Simulation summary

crystal & space group & functional & result \\
\hline
Hf3AuN & #221 & r²SCAN+D3(BJ)-ATM & enthalpy of formation -1.0 eV/atom \\
Pb2Zn2SnSe5 & #160 & PBEsol & volume per atom 24 Å3/atom \\